According to DFT-r2SCAN, Nb2ON2F in Cmmm has an energy of formation of -2.0 eV per atom.

According to r2SCAN+rVV10, Ca<sub>2</sub>PtInGaAs<sub>3</sub> in P3m1, no. 156 has an energy of formation of -0.9 eV per atom.

According to DFT-r2SCAN, CaPrNiAlO6 in R3 has an energy of formation of -2.7 eV per atom.

According to DFT-r2SCAN, Co7ZnB4 in Pmm2, #25 has an energy of formation of -0.1 eV per atom.